DFT results

Within AM05, the (11-20) surface plane of hexagonal ScInS₂ [P6₃/mmc] (thickness t = 9.2 Å) is found to have an electron affinity of 2.87 eV.
Within r²SCAN+SOC, a neutral Cu-on-In antisite (10-fold site) in tetragonal CuIn₂ [I4₁/acd] (calculated in a cell of 24 atoms) is found to have a DOS near EF (about ±0.4 eV) of 0.305 states/eV per atom.
The (10-10) surface plane of hexagonal Zr₂VFe₃ [P6₃/mmc] (thickness t = 13.0 Å) was studied in r2SCAN meta-GGA (remark: doubtful), where its net spin moment equals 0.68 Bohr magnetons per atom.
Within r2SCAN meta-GGA, a neutral W-on-Se antisite (site 6 of 6) in a sheet of PdZrWSe₆ (pure-element reservoirs, 27-atom supercell) is found to have a formation energy of 3.91 eV.
La2Ag3Cu2 [C2/m] was studied in r2SCAN meta-GGA, where its DOS near EF (about ±0.4 eV) equals 0.596 states/eV per atom.
The (11-20) surface of LaYZn2In2 [P-3m1] (9.3 Å film) was studied in vdW-DF3-opt2, where its work function φ equals 3.88 eV.
Within r2SCAN meta-GGA, the neutral Ti vacancy in tetragonal TiTaCo₂Al₄ [P4mm] (calculated in a cell of 32 atoms) is found to have a mean outward displacement of first-shell atoms from the defect site of -0.018 Å and a greatest distance moved by any host atom of 0.166 Å.
Within AM05, Li incorporated on the Zn sublattice (site 3 of 3) in orthorhombic La₂CuZn₄Ga₃ [C222] (1-in-12 replacement) (remark: doubtful: it includes the strain energy of another functional's geometry) is found to have a substitutional energy of 0.63 eV.